First-principles data

With PBEsol ΔSCF on r2SCAN+rVV10 geometries, we obtain for an F atom (bonded to N, and to Hf of the surface) of intact adsorbed NF3 on bare, unpassivated (001) surface of the monoclinic polymorph of HfO2 (adsorption density 0.95 nm⁻²) (remark: its lab check passed, but had no case like this; the surface is metastable, as it has a lower form; at best metastable, as a reacted form is lower; less sure, as electrons probably drifted into a level that the hole pulls down) a F 1s BE (vs. E_vac of the adsorbate-free surface, one-point calibration to experiment) of 692.84 eV.